Relaxed structures from a DFT study of these cases:
- a 2-atom Zn cluster on β-Si3N4(10-10) with 4.5 NH2 and 4.5 NH per nm²
- a single Zn adatom on β-Si3N4(10-10) with 4.5 NH2 and 4.5 NH per nm²
- a 3-atom Zn cluster on β-Si3N4(10-10) with 4.5 NH2 and 4.5 NH per nm²
- a 4-atom Zn cluster on β-Si3N4(10-10) with 4.5 NH2 and 4.5 NH per nm²
- a 5-atom Zn cluster on β-Si3N4(10-10) with 4.5 NH2 and 4.5 NH per nm²
- a 6-atom Zn cluster on β-Si3N4(10-10) with 4.5 NH2 and 4.5 NH per nm²

They can include metastable forms and reference structures, such as a clean host or a free molecule. Learned potentials proposed many of the starting structures, and made any amorphous part.

A slab (H30N54Si36Zn6), relaxed in r2SCAN+rVV10 with the first 48 atoms held:
126
Lattice="11.5584 0 0 -1.5723 11.451 0 0 0 27.6" pbc="T T F"
H 10.956 0.417 2
H 8.768 2.326 2
H 6.58 4.234 2
H 4.391 6.142 2
H 2.203 8.051 2
H 0.014 9.96 2
H 4.838 0.961 3.159
H 2.649 2.87 3.159
H 0.461 4.778 3.159
H 9.831 6.686 3.159
H 7.642 8.595 3.159
H 5.454 10.504 3.159
Si 10.872 0.317 3.477
Si 8.683 2.225 3.477
Si 6.495 4.134 3.477
Si 4.306 6.042 3.477
Si 2.118 7.951 3.477
Si -0.071 9.859 3.477
N 5.232 0.477 3.956
N 9.247 0.663 3.975
N 3.044 2.386 3.956
N 7.058 2.571 3.975
N 0.855 4.294 3.956
N 4.87 4.48 3.975
N 10.225 6.203 3.956
N 2.681 6.388 3.975
N 8.037 8.111 3.956
N 0.493 8.297 3.975
N 5.848 10.02 3.956
N 9.863 10.205 3.975
N 0.355 1.511 4.179
N 9.725 3.42 4.179
N 7.536 5.328 4.179
N 5.348 7.237 4.179
N 3.159 9.145 4.179
N 0.971 11.054 4.179
Si 1.998 1.186 4.629
Si -0.19 3.095 4.629
Si 9.18 5.004 4.629
Si 6.991 6.912 4.629
Si 4.803 8.82 4.629
Si 2.614 10.729 4.629
Si 6.138 1.516 4.997
Si 3.95 3.425 4.997
Si 1.761 5.333 4.997
Si -0.427 7.242 4.997
Si 8.943 9.15 4.997
Si 6.754 11.059 4.997
N 7.262 0.605 5.944
N 5.069 2.512 5.947
N 2.877 4.418 5.946
N 0.687 6.327 5.945
N 10.057 8.231 5.942
N 7.87 10.143 5.945
N 2.123 1.277 6.356
N -0.074 3.179 6.36
N 9.301 5.093 6.36
N 7.109 7.001 6.357
N 4.915 8.903 6.354
N 2.723 10.808 6.353
Si 3.249 0.363 7.309
Si 1.072 2.281 7.307
Si 10.445 4.202 7.308
Si 8.245 6.102 7.309
Si 6.047 8.001 7.31
Si 3.855 9.899 7.305
Si 7.383 0.734 7.667
Si 5.194 2.651 7.673
Si 3.009 4.567 7.674
Si 0.828 6.479 7.67
Si 10.196 8.375 7.663
Si 8.001 10.275 7.668
N 6.842 2.321 8.143
N 4.651 4.234 8.148
N 2.463 6.15 8.138
N 0.273 8.059 8.14
N 9.644 9.953 8.127
N 9.035 0.413 8.151
N 4.159 1.439 8.286
N 1.964 3.36 8.287
N -0.212 5.268 8.297
N 9.158 7.17 8.28
N 6.959 9.077 8.275
N 4.763 10.988 8.256
N 0.176 1.243 8.38
N 9.547 3.169 8.398
N 7.356 5.071 8.395
N 5.164 6.977 8.394
N 2.974 8.885 8.4
N 0.785 10.795 8.396
Si 10.102 1.593 8.812
Si 7.905 3.493 8.819
Si -0.853 11.112 8.834
Si 5.715 5.401 8.857
Si 3.53 7.303 8.872
Si 1.342 9.213 8.867
H 4.355 1.109 9.224
H 2.128 3.059 9.245
H 0.062 4.888 9.192
H 9.249 6.927 9.255
H 6.939 8.924 9.275
H 4.768 10.824 9.259
N -1.095 10.917 10.535
N 9.958 1.464 10.576
N 7.796 3.241 10.568
N 5.676 5.132 10.57
N 3.471 6.994 10.565
N 1.286 8.93 10.563
H 10.568 0.685 10.864
H 6.885 3.618 10.866
H 4.74 5.3 10.936
H 2.546 7.167 10.944
H 9.997 10.085 10.878
H 10.344 2.289 11.03
H 0.386 8.951 11.015
H 8.495 3.783 11.072
H 6.298 5.752 11.082
H 4.122 7.556 11.11
H 1.966 9.428 11.129
Zn 7.951 1.17 11.245
H -0.398 11.246 11.188
Zn 3.211 2.225 11.561
Zn 5.219 10.24 11.562
Zn 5.354 0.743 11.973
Zn 7.579 9.351 12.047
Zn 7.2 0.043 13.585

A slab (H30N54Si36Zn6), relaxed in r2SCAN+rVV10 with the first 48 atoms held:
126
Lattice="11.5584 0 0 -1.5723 11.451 0 0 0 27.6" pbc="T T F"
H 10.956 0.417 2
H 8.768 2.326 2
H 6.58 4.234 2
H 4.391 6.142 2
H 2.203 8.051 2
H 0.014 9.96 2
H 4.838 0.961 3.159
H 2.649 2.87 3.159
H 0.461 4.778 3.159
H 9.831 6.686 3.159
H 7.642 8.595 3.159
H 5.454 10.504 3.159
Si 10.872 0.317 3.477
Si 8.683 2.225 3.477
Si 6.495 4.134 3.477
Si 4.306 6.042 3.477
Si 2.118 7.951 3.477
Si -0.071 9.859 3.477
N 5.232 0.477 3.956
N 9.247 0.663 3.975
N 3.044 2.386 3.956
N 7.058 2.571 3.975
N 0.855 4.294 3.956
N 4.87 4.48 3.975
N 10.225 6.203 3.956
N 2.681 6.388 3.975
N 8.037 8.111 3.956
N 0.493 8.297 3.975
N 5.848 10.02 3.956
N 9.863 10.205 3.975
N 0.355 1.511 4.179
N 9.725 3.42 4.179
N 7.536 5.328 4.179
N 5.348 7.237 4.179
N 3.159 9.145 4.179
N 0.971 11.054 4.179
Si 1.998 1.186 4.629
Si -0.19 3.095 4.629
Si 9.18 5.004 4.629
Si 6.991 6.912 4.629
Si 4.803 8.82 4.629
Si 2.614 10.729 4.629
Si 6.138 1.516 4.997
Si 3.95 3.425 4.997
Si 1.761 5.333 4.997
Si -0.427 7.242 4.997
Si 8.943 9.15 4.997
Si 6.754 11.059 4.997
N 7.25 0.598 5.947
N 5.063 2.51 5.947
N 2.876 4.418 5.945
N 0.685 6.324 5.945
N 10.061 8.239 5.95
N 7.874 10.144 5.949
N 2.126 1.276 6.357
N -0.064 3.185 6.355
N 9.298 5.08 6.354
N 7.105 6.987 6.354
N 4.925 8.901 6.355
N 2.742 10.813 6.358
Si 3.255 0.365 7.303
Si 1.058 2.273 7.306
Si 10.421 4.169 7.309
Si 8.232 6.072 7.306
Si 6.047 7.983 7.308
Si 3.867 9.897 7.307
Si 7.374 0.734 7.674
Si 5.192 2.649 7.674
Si 3.003 4.547 7.67
Si 0.809 6.451 7.667
Si 10.18 8.36 7.676
Si 7.99 10.27 7.677
N 9.011 0.399 8.146
N 6.826 2.314 8.145
N 4.639 4.227 8.148
N 2.445 6.123 8.137
N 0.266 8.033 8.153
N 9.63 9.938 8.176
N 4.15 1.434 8.306
N 1.968 3.334 8.3
N -0.227 5.244 8.283
N 9.141 7.15 8.273
N 6.949 9.062 8.285
N 4.755 10.977 8.303
N 0.159 1.234 8.366
N 9.537 3.136 8.385
N 7.346 5.044 8.382
N 5.154 6.958 8.388
N 2.974 8.854 8.377
N 0.781 10.773 8.364
Si 10.086 1.557 8.847
Si 3.519 7.273 8.841
Si 1.347 9.205 8.817
Si -0.849 11.117 8.827
Si 7.903 3.469 8.862
Si 5.718 5.38 8.865
H 4.504 0.993 9.145
H 2.295 2.913 9.158
H -0.067 4.949 9.236
H 9.273 6.883 9.242
H 7.142 8.732 9.225
H 5.038 10.589 9.195
N 3.405 6.994 10.536
N 10.018 1.264 10.556
N 7.856 3.193 10.562
N 5.685 5.12 10.57
N 1.239 9.06 10.575
N -0.858 10.956 10.568
H 9.086 1.447 10.92
H 0.652 9.814 10.942
H 9.761 11.157 10.907
H 1.311 0.21 11.001
H 6.949 3.408 10.962
H 4.787 5.359 10.975
H 2.515 6.754 10.95
H 10.666 1.813 11.113
H 8.563 3.687 11.094
H 6.404 5.628 11.074
H 2.132 9.046 11.054
H 3.981 7.526 11.176
Zn -0.202 7.577 11.42
Zn 8.916 8.349 11.585
Zn 6.595 9.526 11.787
Zn 8.28 10.703 13.266
Zn -0.85 9.02 13.45
Zn 0.617 0.087 13.98

A slab (H30N54Si36Zn6), relaxed in r2SCAN+rVV10 with the first 48 atoms held:
126
Lattice="11.5584 0 0 -1.5723 11.451 0 0 0 27.6" pbc="T T F"
H 10.956 0.417 2
H 8.768 2.326 2
H 6.58 4.234 2
H 4.391 6.142 2
H 2.203 8.051 2
H 0.014 9.96 2
H 4.838 0.961 3.159
H 2.649 2.87 3.159
H 0.461 4.778 3.159
H 9.831 6.686 3.159
H 7.642 8.595 3.159
H 5.454 10.504 3.159
Si 10.872 0.317 3.477
Si 8.683 2.225 3.477
Si 6.495 4.134 3.477
Si 4.306 6.042 3.477
Si 2.118 7.951 3.477
Si -0.071 9.859 3.477
N 5.232 0.477 3.956
N 9.247 0.663 3.975
N 3.044 2.386 3.956
N 7.058 2.571 3.975
N 0.855 4.294 3.956
N 4.87 4.48 3.975
N 10.225 6.203 3.956
N 2.681 6.388 3.975
N 8.037 8.111 3.956
N 0.493 8.297 3.975
N 5.848 10.02 3.956
N 9.863 10.205 3.975
N 0.355 1.511 4.179
N 9.725 3.42 4.179
N 7.536 5.328 4.179
N 5.348 7.237 4.179
N 3.159 9.145 4.179
N 0.971 11.054 4.179
Si 1.998 1.186 4.629
Si -0.19 3.095 4.629
Si 9.18 5.004 4.629
Si 6.991 6.912 4.629
Si 4.803 8.82 4.629
Si 2.614 10.729 4.629
Si 6.138 1.516 4.997
Si 3.95 3.425 4.997
Si 1.761 5.333 4.997
Si -0.427 7.242 4.997
Si 8.943 9.15 4.997
Si 6.754 11.059 4.997
N 7.251 0.599 5.946
N 5.064 2.512 5.945
N 2.875 4.417 5.946
N 0.685 6.322 5.943
N 10.057 8.235 5.947
N 7.87 10.143 5.95
N 2.128 1.276 6.357
N -0.064 3.183 6.356
N 9.3 5.083 6.355
N 7.11 6.991 6.357
N 4.93 8.902 6.358
N 2.742 10.81 6.359
Si 3.252 0.363 7.305
Si 1.059 2.27 7.308
Si 10.422 4.168 7.309
Si 8.234 6.072 7.309
Si 6.05 7.984 7.314
Si 3.869 9.896 7.307
Si 7.378 0.737 7.673
Si 5.192 2.648 7.672
Si 3.004 4.547 7.672
Si 0.809 6.449 7.666
Si 10.178 8.36 7.671
Si 7.99 10.274 7.678
N 9.013 0.402 8.146
N 6.825 2.313 8.143
N 4.639 4.226 8.147
N 2.444 6.123 8.142
N 0.264 8.034 8.134
N 9.63 9.938 8.164
N 4.157 1.427 8.304
N 1.969 3.334 8.296
N -0.23 5.245 8.285
N 9.138 7.153 8.285
N 6.946 9.066 8.301
N 4.761 10.976 8.302
N 0.163 1.231 8.368
N 9.535 3.136 8.382
N 7.347 5.043 8.384
N 5.157 6.956 8.39
N 2.975 8.854 8.376
N 0.778 10.77 8.365
Si 3.522 7.273 8.843
Si 1.344 9.197 8.809
Si -0.853 11.112 8.83
Si 10.089 1.56 8.853
Si 7.904 3.465 8.86
Si 5.719 5.376 8.865
H 4.553 0.964 9.114
H 2.254 2.944 9.186
H -0.048 4.934 9.23
H 9.333 6.833 9.226
H 7.205 8.698 9.208
H 5.08 10.565 9.17
N 3.425 6.994 10.541
N 10.04 1.284 10.558
N 7.85 3.187 10.562
N 5.681 5.114 10.571
N 1.216 9.01 10.551
N -0.882 10.917 10.564
H 9.12 1.487 10.94
H 0.509 9.678 10.883
H 9.729 11.061 10.914
H 1.254 0.183 11.02
H 6.934 3.391 10.951
H 4.785 5.366 10.974
H 2.521 6.8 10.951
H 10.719 1.817 11.091
H 8.542 3.703 11.095
H 6.409 5.602 11.081
H 2.084 9.134 11.061
H 3.987 7.553 11.169
Zn -0.007 7.26 11.527
Zn 3.466 1.703 11.714
Zn 9.097 8.258 11.808
Zn 3.721 11.282 11.95
Zn 1.344 10.931 13.231
Zn -0.539 9.072 13.364

A slab (H30N54Si36Zn6), relaxed in r2SCAN+rVV10 with the first 48 atoms held:
126
Lattice="11.5584 0 0 -1.5723 11.451 0 0 0 27.6" pbc="T T F"
H 10.956 0.417 2
H 8.768 2.326 2
H 6.58 4.234 2
H 4.391 6.142 2
H 2.203 8.051 2
H 0.014 9.96 2
H 4.838 0.961 3.159
H 2.649 2.87 3.159
H 0.461 4.778 3.159
H 9.831 6.686 3.159
H 7.642 8.595 3.159
H 5.454 10.504 3.159
Si 10.872 0.317 3.477
Si 8.683 2.225 3.477
Si 6.495 4.134 3.477
Si 4.306 6.042 3.477
Si 2.118 7.951 3.477
Si -0.071 9.859 3.477
N 5.232 0.477 3.956
N 9.247 0.663 3.975
N 3.044 2.386 3.956
N 7.058 2.571 3.975
N 0.855 4.294 3.956
N 4.87 4.48 3.975
N 10.225 6.203 3.956
N 2.681 6.388 3.975
N 8.037 8.111 3.956
N 0.493 8.297 3.975
N 5.848 10.02 3.956
N 9.863 10.205 3.975
N 0.355 1.511 4.179
N 9.725 3.42 4.179
N 7.536 5.328 4.179
N 5.348 7.237 4.179
N 3.159 9.145 4.179
N 0.971 11.054 4.179
Si 1.998 1.186 4.629
Si -0.19 3.095 4.629
Si 9.18 5.004 4.629
Si 6.991 6.912 4.629
Si 4.803 8.82 4.629
Si 2.614 10.729 4.629
Si 6.138 1.516 4.997
Si 3.95 3.425 4.997
Si 1.761 5.333 4.997
Si -0.427 7.242 4.997
Si 8.943 9.15 4.997
Si 6.754 11.059 4.997
N 7.256 0.602 5.949
N 5.065 2.511 5.948
N 2.876 4.416 5.945
N 0.686 6.32 5.943
N 10.062 8.236 5.948
N 7.879 10.147 5.948
N 2.119 1.279 6.36
N -0.068 3.194 6.359
N 9.288 5.09 6.354
N 7.096 6.995 6.353
N 4.911 8.902 6.354
N 2.738 10.819 6.356
Si 3.263 0.376 7.306
Si 1.075 2.3 7.307
Si 10.428 4.196 7.309
Si 8.23 6.091 7.306
Si 6.041 7.993 7.309
Si 3.865 9.907 7.312
Si 7.379 0.742 7.675
Si 5.199 2.664 7.674
Si 3.022 4.574 7.667
Si 0.822 6.462 7.665
Si 10.189 8.367 7.672
Si 8 10.275 7.672
N 9.029 0.412 8.146
N 6.838 2.326 8.15
N 4.657 4.249 8.14
N 2.463 6.151 8.13
N 0.271 8.04 8.14
N 9.653 9.958 8.165
N 4.16 1.449 8.295
N 1.987 3.36 8.281
N -0.218 5.261 8.278
N 9.143 7.169 8.268
N 6.956 9.075 8.266
N 4.767 10.986 8.291
N 0.175 1.268 8.395
N 9.539 3.165 8.393
N 7.351 5.07 8.394
N 5.159 6.983 8.407
N 2.973 8.888 8.403
N 0.796 10.786 8.378
Si 10.09 1.589 8.816
Si 1.333 9.202 8.839
Si -0.835 11.145 8.812
Si 7.899 3.495 8.86
Si 5.721 5.404 8.882
Si 3.523 7.302 8.865
H 4.405 1.087 9.206
H 2.12 3.09 9.244
H 4.931 10.684 9.246
H -0.377 5.224 9.277
H 9.055 7.058 9.273
H 6.929 8.93 9.27
N 1.09 9.03 10.545
N 9.973 1.337 10.569
N 7.864 3.22 10.57
N 5.679 5.118 10.579
N 3.431 6.994 10.556
N -0.948 11.058 10.58
H 9.054 1.71 10.854
H 6.93 3.364 10.946
H 0.646 8.185 10.883
H -0.339 10.285 10.886
H 1.011 0.449 11
H 4.778 5.364 10.975
H 2.517 6.881 10.966
H 10.653 1.905 11.072
H 8.477 3.856 11.076
H 6.389 5.628 11.098
H 4.015 7.561 11.163
H 1.825 9.309 11.181
Zn 8.629 10.78 11.293
Zn 9.874 6.496 11.727
Zn 6.021 9.906 11.738
Zn 7.916 8.262 11.755
Zn 9.97 8.489 13.407
Zn 7.707 9.955 13.606

A slab (H30N54Si36Zn6), relaxed in r2SCAN+rVV10 with the first 48 atoms held:
126
Lattice="11.5584 0 0 -1.5723 11.451 0 0 0 27.6" pbc="T T F"
H 10.956 0.417 2
H 8.768 2.326 2
H 6.58 4.234 2
H 4.391 6.142 2
H 2.203 8.051 2
H 0.014 9.96 2
H 4.838 0.961 3.159
H 2.649 2.87 3.159
H 0.461 4.778 3.159
H 9.831 6.686 3.159
H 7.642 8.595 3.159
H 5.454 10.504 3.159
Si 10.872 0.317 3.477
Si 8.683 2.225 3.477
Si 6.495 4.134 3.477
Si 4.306 6.042 3.477
Si 2.118 7.951 3.477
Si -0.071 9.859 3.477
N 5.232 0.477 3.956
N 9.247 0.663 3.975
N 3.044 2.386 3.956
N 7.058 2.571 3.975
N 0.855 4.294 3.956
N 4.87 4.48 3.975
N 10.225 6.203 3.956
N 2.681 6.388 3.975
N 8.037 8.111 3.956
N 0.493 8.297 3.975
N 5.848 10.02 3.956
N 9.863 10.205 3.975
N 0.355 1.511 4.179
N 9.725 3.42 4.179
N 7.536 5.328 4.179
N 5.348 7.237 4.179
N 3.159 9.145 4.179
N 0.971 11.054 4.179
Si 1.998 1.186 4.629
Si -0.19 3.095 4.629
Si 9.18 5.004 4.629
Si 6.991 6.912 4.629
Si 4.803 8.82 4.629
Si 2.614 10.729 4.629
Si 6.138 1.516 4.997
Si 3.95 3.425 4.997
Si 1.761 5.333 4.997
Si -0.427 7.242 4.997
Si 8.943 9.15 4.997
Si 6.754 11.059 4.997
N 10.064 8.234 5.946
N 7.865 10.137 5.949
N 7.257 0.601 5.951
N 5.069 2.513 5.953
N 2.883 4.419 5.952
N 0.692 6.333 5.951
N 2.108 1.277 6.35
N -0.085 3.175 6.352
N 9.297 5.096 6.352
N 7.1 7.005 6.357
N 4.906 8.901 6.355
N 2.724 10.817 6.355
Si 3.234 0.368 7.302
Si 1.044 2.266 7.302
Si 10.416 4.178 7.302
Si 8.232 6.093 7.3
Si 6.039 8.002 7.312
Si 3.85 9.904 7.307
Si 7.387 0.723 7.681
Si 5.2 2.638 7.682
Si 3.009 4.544 7.679
Si 0.814 6.455 7.679
Si 10.187 8.362 7.672
Si 7.994 10.266 7.677
N 9.637 9.937 8.129
N 9.028 0.394 8.168
N 6.84 2.303 8.16
N 4.65 4.217 8.187
N 2.454 6.124 8.153
N 0.266 8.034 8.187
N 4.146 1.437 8.273
N 1.951 3.343 8.271
N -0.231 5.244 8.289
N 9.152 7.151 8.276
N 6.949 9.065 8.288
N 4.763 10.97 8.282
N 0.153 1.248 8.388
N 9.515 3.155 8.374
N 7.327 5.06 8.357
N 5.13 6.979 8.39
N 2.945 8.881 8.384
N 0.756 10.802 8.375
Si 7.881 3.504 8.842
Si -0.889 11.119 8.84
Si 10.071 1.592 8.856
Si 5.706 5.422 8.856
Si 3.502 7.314 8.86
Si 1.316 9.239 8.854
H 0.052 4.857 9.184
H 9.345 6.83 9.219
H 4.933 10.655 9.231
H 4.203 1.216 9.26
H 1.99 3.145 9.264
H 6.997 8.855 9.279
N -1.177 10.929 10.529
N 9.869 1.549 10.579
N 7.693 3.386 10.577
N 5.596 5.401 10.585
N 3.299 7.122 10.598
N 1.294 9.121 10.583
H 8.276 2.61 10.909
H 10.145 10.008 10.868
H 10.162 0.655 10.961
H 5.971 4.546 10.985
H 6.13 6.168 11.008
H 2.799 7.923 10.988
H 0.442 8.78 11.013
H 10.421 2.262 11.05
H 7.993 4.223 11.073
Zn 1.958 5.404 11.069
H 4.15 6.899 11.099
H 1.583 9.966 11.063
H -0.611 11.423 11.205
Zn 3.664 3.546 11.262
Zn -0.39 6.397 11.326
Zn 5.656 1.867 11.369
Zn 8.512 7.262 11.616
Zn 5.672 11.164 11.615

A slab (H30N54Si36Zn6), relaxed in PBEsol with the first 48 atoms held:
126
Lattice="11.5584 0 0 -1.5723 11.451 0 0 0 27.6" pbc="T T F"
H 10.956 0.417 2
H 8.768 2.326 2
H 6.58 4.234 2
H 4.391 6.142 2
H 2.203 8.051 2
H 0.014 9.96 2
H 4.838 0.961 3.159
H 2.649 2.87 3.159
H 0.461 4.778 3.159
H 9.831 6.686 3.159
H 7.642 8.595 3.159
H 5.454 10.504 3.159
Si 10.872 0.317 3.477
Si 8.683 2.225 3.477
Si 6.495 4.134 3.477
Si 4.306 6.042 3.477
Si 2.118 7.951 3.477
Si -0.071 9.859 3.477
N 5.232 0.477 3.956
N 9.247 0.663 3.975
N 3.044 2.386 3.956
N 7.058 2.571 3.975
N 0.855 4.294 3.956
N 4.87 4.48 3.975
N 10.225 6.203 3.956
N 2.681 6.388 3.975
N 8.037 8.111 3.956
N 0.493 8.297 3.975
N 5.848 10.02 3.956
N 9.863 10.205 3.975
N 0.355 1.511 4.179
N 9.725 3.42 4.179
N 7.536 5.328 4.179
N 5.348 7.237 4.179
N 3.159 9.145 4.179
N 0.971 11.054 4.179
Si 1.998 1.186 4.629
Si -0.19 3.095 4.629
Si 9.18 5.004 4.629
Si 6.991 6.912 4.629
Si 4.803 8.82 4.629
Si 2.614 10.729 4.629
Si 6.138 1.516 4.997
Si 3.95 3.425 4.997
Si 1.761 5.333 4.997
Si -0.427 7.242 4.997
Si 8.943 9.15 4.997
Si 6.754 11.059 4.997
N 7.258 0.603 5.957
N 5.071 2.515 5.958
N 2.884 4.42 5.956
N 0.693 6.335 5.954
N 10.065 8.237 5.952
N 7.867 10.139 5.955
N 2.116 1.278 6.36
N -0.074 3.182 6.36
N 9.304 5.101 6.359
N 7.106 7.007 6.363
N 4.912 8.904 6.362
N 2.728 10.818 6.363
Si 3.245 0.375 7.32
Si 1.055 2.275 7.317
Si 10.427 4.189 7.316
Si 8.243 6.102 7.314
Si 6.048 8.009 7.324
Si 3.859 9.911 7.321
Si 7.394 0.732 7.691
Si 5.207 2.647 7.69
Si 3.016 4.553 7.686
Si 0.821 6.464 7.685
Si 10.196 8.371 7.681
Si 8.004 10.276 7.686
N 9.65 9.949 8.143
N 9.038 0.405 8.179
N 6.848 2.313 8.173
N 4.659 4.228 8.192
N 2.465 6.136 8.153
N 0.277 8.044 8.192
N 4.154 1.445 8.305
N 1.958 3.354 8.3
N -0.224 5.255 8.32
N 9.159 7.161 8.303
N 6.957 9.074 8.309
N 4.767 10.98 8.31
N 0.165 1.261 8.418
N 9.525 3.167 8.394
N 7.34 5.075 8.389
N 5.146 6.993 8.424
N 2.955 8.893 8.412
N 0.772 10.817 8.42
Si 10.077 1.604 8.884
Si 7.89 3.512 8.87
Si 5.712 5.427 8.883
Si 3.509 7.321 8.884
Si 1.323 9.244 8.886
Si -0.881 11.13 8.873
H 0.148 4.811 9.17
H 9.431 6.785 9.219
H 5.015 10.609 9.234
H 4.359 1.111 9.251
H 2.129 3.052 9.263
H 7.064 8.806 9.291
N 9.863 1.547 10.613
N 7.697 3.386 10.608
N 5.58 5.358 10.62
N 3.292 7.121 10.619
N 1.276 9.106 10.618
N -1.21 10.949 10.568
H 8.265 2.574 10.929
H -1.336 9.99 10.896
H 10.239 0.653 10.965
H 6.016 4.486 10.961
H 2.81 7.946 11.017
H 0.479 8.599 11.023
H 10.393 2.292 11.08
H 8.044 4.218 11.105
Zn 1.876 5.431 11.076
H 6.13 6.121 11.064
H 4.138 6.829 11.119
H 1.431 9.972 11.136
H 0.923 0.022 11.24
Zn 3.635 3.625 11.32
Zn -0.47 6.415 11.301
Zn 5.572 1.871 11.485
Zn 8.406 7.113 11.616
Zn 5.601 11.156 11.661

A slab (H30N54Si36Zn6), relaxed in rev-vdW-DF2 with the first 48 atoms held:
126
Lattice="11.5584 0 0 -1.5723 11.451 0 0 0 27.6" pbc="T T F"
H 10.956 0.417 2
H 8.768 2.326 2
H 6.58 4.234 2
H 4.391 6.142 2
H 2.203 8.051 2
H 0.014 9.96 2
H 4.838 0.961 3.159
H 2.649 2.87 3.159
H 0.461 4.778 3.159
H 9.831 6.686 3.159
H 7.642 8.595 3.159
H 5.454 10.504 3.159
Si 10.872 0.317 3.477
Si 8.683 2.225 3.477
Si 6.495 4.134 3.477
Si 4.306 6.042 3.477
Si 2.118 7.951 3.477
Si -0.071 9.859 3.477
N 5.232 0.477 3.956
N 9.247 0.663 3.975
N 3.044 2.386 3.956
N 7.058 2.571 3.975
N 0.855 4.294 3.956
N 4.87 4.48 3.975
N 10.225 6.203 3.956
N 2.681 6.388 3.975
N 8.037 8.111 3.956
N 0.493 8.297 3.975
N 5.848 10.02 3.956
N 9.863 10.205 3.975
N 0.355 1.511 4.179
N 9.725 3.42 4.179
N 7.536 5.328 4.179
N 5.348 7.237 4.179
N 3.159 9.145 4.179
N 0.971 11.054 4.179
Si 1.998 1.186 4.629
Si -0.19 3.095 4.629
Si 9.18 5.004 4.629
Si 6.991 6.912 4.629
Si 4.803 8.82 4.629
Si 2.614 10.729 4.629
Si 6.138 1.516 4.997
Si 3.95 3.425 4.997
Si 1.761 5.333 4.997
Si -0.427 7.242 4.997
Si 8.943 9.15 4.997
Si 6.754 11.059 4.997
N 7.255 0.601 5.956
N 5.066 2.508 5.957
N 2.878 4.417 5.957
N 0.69 6.326 5.956
N 10.06 8.236 5.958
N 7.872 10.143 5.956
N 2.11 1.277 6.368
N -0.08 3.184 6.367
N 9.291 5.093 6.368
N 7.102 7.001 6.368
N 4.916 8.911 6.368
N 2.727 10.819 6.367
Si 3.24 0.372 7.329
Si 1.051 2.28 7.33
Si 10.421 4.188 7.331
Si 8.232 6.096 7.33
Si 6.044 8.005 7.331
Si 3.856 9.915 7.33
Si 7.401 0.742 7.688
Si 5.212 2.651 7.689
Si 3.025 4.559 7.69
Si 0.835 6.467 7.689
Si 10.206 8.376 7.691
Si 8.018 10.285 7.689
N 9.043 0.413 8.167
N 6.855 2.322 8.168
N 4.667 4.229 8.173
N 2.479 6.14 8.169
N 0.289 8.045 8.174
N 9.661 9.958 8.171
N 4.157 1.446 8.316
N 1.967 3.356 8.316
N -0.22 5.263 8.316
N 9.147 7.173 8.317
N 6.962 9.079 8.32
N 4.774 10.989 8.317
N 0.156 1.276 8.44
N 9.528 3.182 8.442
N 7.339 5.092 8.441
N 5.151 6.999 8.44
N 2.962 8.91 8.441
N 0.774 10.816 8.436
Si 10.066 1.606 8.906
Si 7.88 3.517 8.908
Si 5.692 5.425 8.908
Si 3.503 7.335 8.909
Si 1.314 9.242 8.904
Si -0.871 11.155 8.91
H 4.414 1.063 9.228
H 2.214 2.979 9.233
H 0.035 4.883 9.23
H 9.398 6.791 9.231
H 7.261 8.667 9.206
H 5.037 10.598 9.224
N 9.809 1.472 10.626
N 7.627 3.387 10.629
N 5.443 5.302 10.631
N 3.253 7.203 10.629
N 1.061 9.121 10.627
N -1.105 11.035 10.634
H 10.161 0.578 10.987
H 8.028 2.508 10.981
H 5.823 4.415 10.987
H 3.679 6.338 10.985
H 1.393 8.214 10.98
H -0.636 10.191 10.996
H 0.84 0.391 11.144
H 10.253 2.22 11.168
H 8.063 4.152 11.157
H 5.89 6.058 11.158
H 3.664 7.983 11.155
H 1.552 9.846 11.161
Zn 3.21 2.319 11.637
Zn 5.956 9.796 11.631
Zn 5.653 0.646 11.659
Zn 1.271 4.579 11.655
Zn 10.262 6.038 11.664
Zn 8.532 8.44 11.676
